With PBEsol on r²SCAN+rVV10 geometries, we obtain for a shorted capacitor of polar (Pca21) Hf0.5Zr0.5O2 (001) between Ti-ended TiN(111) electrodes (8 cation planes thick, ordered alloy, rock-salt TiN strained to fit the film, abrupt single-domain model, polarization counted from cubic fluorite, with 1/2 O removed and 1/2 F added for each outermost cation at its top interface) (remark: not checked against measurements; such voltages were far off in lab checks, mostly with the wrong sign) a built-in voltage (top electron barrier minus bottom, at zero displacement field) of 0.19 V.